Simulation summary

stannite Cu<sub>2</sub>HgSiTe<sub>4</sub>, self-localized electron
functional: r²SCAN+rVV10
remark: no self-trapped carrier was found
trapping energy: 0.00 eV

β-gallium oxide, sulfur-fluorine pair (SO–FO)
functional: HSE06 hybrid DFT
binding energy of the complex for Fermi energy at mid-gap (energy released on pairing): 0.11 eV
binding energy of the complex for Fermi energy at the conduction band edge (energy released on pairing): 0.11 eV
binding energy of the complex for neutral pair from neutral constituents (energy released on pairing): 0.11 eV